Computed values

A Zn atom (bonded to 4 O; 3.92 Å from the defect) at interstitial H (charge -1; as H on metal; nearest metals Zn at 1.7 Å, Zn at 1.8 Å, Zn at 2.2 Å, Zn at 2.7 Å and Zn at 2.7 Å) in amorphous oxide of In and Zn in the atomic ratio 1:5 was studied in r²SCAN (remark: not checked against measurements; a learned potential made the glass; usually not the lowest form at this charge; without the cell's charged background, about 0.2 eV higher per unit of positive charge; with the core hole its sign may differ), where its Zn 1s XPS binding energy shift (initial-state approximation) referenced to the mean of all Zn sites in the defect-free film equals 0.31 eV and its initial-state contribution to the Zn 1s binding energy shift, referenced to the same atom with no defect present equals -0.18 eV.
Within r²SCAN, a Zn atom (bonded to 3 O and 1 H; to 4 O without the defect; 1.71 Å from the defect) at an O vacancy holding one H (charge +1; as H on metal; the missing O was bonded to 4 Zn; nearest metals Zn at 1.7 Å, Zn at 1.9 Å, Zn at 2.1 Å, Zn at 2.4 Å and Zn at 3.4 Å) in amorphous Ga-Zn oxide (Ga:Zn = 1:2) (remark: not checked against measurements; a learned potential made the glass; without the cell's charged background, about 0.2 eV higher per unit of positive charge; with the core hole its sign may differ) is found to have a Zn 1s XPS binding energy shift (initial-state approximation) referenced to the mean of all Zn sites in the defect-free film of 0.56 eV and an initial-state contribution to the Zn 1s binding energy shift, referenced to the same atom with no defect present of 0.66 eV.
Within r²SCAN, a Zn atom (bonded to 4 O; 3.77 Å from the defect) at an O vacancy (charge +2; the missing O was bonded to 1 In and 3 Zn; nearest metals Zn at 2.1 Å, Zn at 2.1 Å, In at 2.5 Å, Zn at 2.8 Å and In at 3.3 Å) in amorphous oxide of In and Zn in the atomic ratio 1:3 (remark: not checked against measurements; a learned potential made the glass; without the cell's charged background, about 0.2 eV higher per unit of positive charge; with the core hole its sign may differ) is found to have a Zn 1s XPS binding energy shift (initial-state approximation) referenced to the mean of all Zn sites in the defect-free film of 0.29 eV and an initial-state contribution to the Zn 1s binding energy shift, referenced to the same atom with no defect present of -0.09 eV.
Within r²SCAN, a Zn atom (bonded to 4 O; 3.32 Å from the defect) at interstitial H (charge +1; as a hydroxyl; nearest metals Zn at 2.3 Å, Ga at 2.5 Å, Ga at 2.6 Å, In at 2.6 Å and In at 2.9 Å) in amorphous In-Ga-Zn oxide (In:Ga:Zn = 2:1:3) (remark: not checked against measurements; a learned potential made the glass; without the cell's charged background, about 0.2 eV higher per unit of positive charge; with the core hole its sign may differ) is found to have a Zn 1s XPS binding energy shift (initial-state approximation) referenced to the mean of all Zn sites in the defect-free film of -0.17 eV and an initial-state contribution to the Zn 1s binding energy shift, referenced to the same atom with no defect present of 0.00 eV.